Simulation summary

| formula | space group | case | method | remark | ΔE_f [eV per atom] | measured |
|---|---|---|---|---|---|---|
| TaWMoP3 | Cm | - | PET-OMAD-S (machine-learned potential) | - | -0.75 | - |
| ordered Cs2Hf0.5Zr0.5I6 | R-3m | - | PET-OMat-S+D3(BJ) (machine-learned potential) | - | -1.58 | - |
| Ta3CN2 | R32 | - | DFT-PBEsol | - | -1.02 | - |
| ScCuSi | P-62m | - | DFT-PBEsol | - | -0.73 | - |
| Mg2CuAuF6 | Fm-3m | - | PET-MAD-S 1.6 (machine-learned potential) | - | -2.47 | - |
| Ag4CuAl5 | P-6m2 | - | DFT-PBEsol | - | -0.09 | - |
| Fe2Ni3 | C2/m | - | DFT (LDA) | doubtful: it includes the strain energy of another functional's geometry | -0.01 | - |
| InGaAlAs3 | P3m1 | - | DFT-PBEsol | - | -0.29 | - |
| gahnite (ZnAl2O4) | - | - | MS2 | doubtful: it includes the strain energy of another functional's geometry | -2.66 | formation enthalpy -493.6 kcal/mol (gahnite, 298 K) |
| Sn3SSe5 | Cm | 2D form, 1-layer | DFT (LDA) | doubtful: it includes the strain energy of another functional's geometry | -0.29 | - |
| ordered PtGe0.5Si0.5 | P21/m | - | DFT-PBE | - | -0.57 | - |
| HfWN2 | P-6m2 | - | DFT-r2SCAN | doubtful: it includes the strain energy of another functional's geometry | -1.00 | - |